Calculated properties

Q: What does r²SCAN+rVV10 give for Ti5Si4(100) on a Cu2GeTe3(010) substrate?
A: The work of separation is 2.07 J m⁻², the minimum distance across the interface d_min is 2.31 Å and the CPD is -0.82 eV.